Simulation summary

We ran AM05 on AuGeAs₂ (#12) and found that its DOS within ~0.2 eV of EF is 0.332 states/eV per atom and its average band velocity magnitude at EF is 9.026 10⁵ m/s.

When BaMnSO (#11) is calculated with r²SCAN+rVV10, the max. atomic spin moment ms is 3.912 μB.

We ran r²SCAN+D3(BJ) on MgZn2Cl6 (C2/m) and found that its frequency of the lowest Γ-point optical mode (negative values denote imaginary frequencies) is 63.62 cm⁻¹.

When Sc₃PtNi₂ (#123) is calculated with r²SCAN, the ρλ product along [001] is 8.136 10⁻¹⁶ Ω m².

When Nb8TeS3 (I4mm) is calculated with r²SCAN+D3(BJ), the V/N is 18.6 Å^3/atom.

We ran PBEsol on Ti2PtRhCu2Al2 (P-4m2) and found that its formation energy is -0.68 eV atom⁻¹.

We ran PBEsol on GdTeF (#129) and found that its formation energy is -2.59 eV atom⁻¹.

We ran PBEsol on Ca₃MgPSbI₂ (#6) (using the Ca₃MgPAsI₂ cell parameters) (remark: doubtful) and found that its average electronic part of the relative permittivity is 7.499 and its n∞ (orientational average) is 2.738.

When Rh2NiAl3 (P4/mmm) is calculated with r²SCAN, the DOS within ~0.4 eV of EF is 0.371 states/eV per atom.

We ran PBEsol on CdZn₃S₃Te (#8) and found that its formation energy is -0.59 eV atom⁻¹.

When Zr₃Nb₃Ir₂ (#25) is calculated with SevenNet-0 (machine-learned potential), the Voigt–Reuss–Hill shear modulus is 35.51 GPa, the Young's modulus (Voigt–Reuss–Hill average) is 99.97 GPa, the νH is 0.407, the longitudinal wave velocity of the polycrystalline aggregate is 4.656 km/s, the transverse sound velocity vt of the polycrystalline aggregate is 1.839 km/s and the θD from elastic constants is 234.5 K.

When NaSr₂LaSe₄ (#10) is calculated with M06-SX, the calculated lowest direct bandgap is 2.473 eV.

When Ba₂PtCuN (#123) is calculated with PBEsol, the V/N is 24.2 Å^3/atom.

We ran PBEsol on Ba₂AgO₂I (#166) and found that its frequency of the lowest Γ-point optical mode (negative values denote imaginary frequencies) is 41.38 cm⁻¹, its average electronic part of the relative permittivity is 4.224, its orientation-averaged phonon thermal conductivity at 300 K is 3.230 W m-1 K-1, its κ_lat ⊥ c at 300 K is 3.289 W m-1 K-1, its c-axis component of the lattice thermal conductivity tensor at 300 K is 3.114 W m-1 K-1 and its average lattice thermal conductivity of the isotopically pure crystal at 300 K is 3.240 W m-1 K-1.

When CuHg₂GaSe₄ (#121) is calculated with MVS, the conduction-band effective mass is 0.09 m₀.

When AgIn₂PS₂ (#119) is calculated with r²SCAN, the orientation-averaged phonon thermal conductivity at 300 K is 2.201 W m-1 K-1, the κ_lat ⊥ c at 300 K is 2.846 W m-1 K-1 and the average lattice thermal conductivity of the isotopically pure crystal at 300 K is 2.208 W m-1 K-1.

We ran r²SCAN on Ga₂AlBP₄ (#160) ((112̄0) in-plane biaxial strain of -2.25%) and found that its strain energy is 13.03 meV per atom and its average in-plane stress (σxx + σyy)/2 (tensile > 0) is -5.208 GPa.

We ran r²SCAN+D3(BJ) on In3AsS2Se4 (Cm) and found that its average distance from the In site to its 6 nearest neighbors is 2.732 Å.

We ran LDA on Sb2OSe2 (Cmc21) (remark: doubtful: it includes the strain energy of another functional's geometry) and found that its formation energy is -0.59 eV atom⁻¹.

We ran HISS on LaMg₃ (#194) and found that its DOS within ~0.2 eV of EF is 0.738 states/eV per atom.

We ran RPA@r²SCAN on CdGaAsSe (#160) and found that its formation energy is -0.55 eV atom⁻¹.

When CdHgZn2S4 (R3m) (-4.5% uniaxial strain along [11-20], other dimensions held) is calculated with r²SCAN (remark: without LO-TO splitting), the maximum zone-center phonon frequency (no LO-TO splitting) is 353 cm⁻¹.

When LaYPdCu (#38) is calculated with MACE-MPA-0 (machine-learned potential) (remark: without LO-TO splitting), the maximum zone-center phonon frequency (no LO-TO splitting) is 133 cm⁻¹.

We ran MS-B86bl on ordered Ta₀.₅Nb₀.₅ (#65) and found that its V/N is 17.8 Å^3/atom.

We ran HSE06 on Cs2MgICl3 (Immm) and found that its conduction-band effective mass is 0.39 m₀.

When MgAu₂F₈ (#12) is calculated with rVV10 (remark: without LO-TO splitting), the maximum zone-center phonon frequency (no LO-TO splitting) is 574 cm⁻¹.

We ran SG4 on KGeSb (#160) and found that its formation energy is -0.22 eV atom⁻¹.

When hexagonal FeTe (P63/mmc) is calculated with CHGNet 0.3.0 (machine-learned potential) (remark: without LO-TO splitting), the maximum zone-center phonon frequency (no LO-TO splitting) is 141 cm⁻¹.

We ran PBEsol on CuAlSTe (I212121) and found that its transverse sound velocity vt of the polycrystalline aggregate is 2.476 km/s and its θD from elastic constants is 294.1 K.

When zinc-blende magnesium telluride ((001) in-plane biaxial strain of -0.8%) is calculated with r²SCAN, the strain energy is 0.507 meV per atom and the average in-plane stress (σxx + σyy)/2 (tensile > 0) is -0.316 GPa.

We ran PBEsol on CdZrAg (P63/mmc) and found that its K0 is 109 GPa.

We ran BEEF-vdW on NiPdZn2As2 (P-4m2) (+0.75% uniaxial strain along [100]) and found that its calculated bandgap energy is 0.00 eV.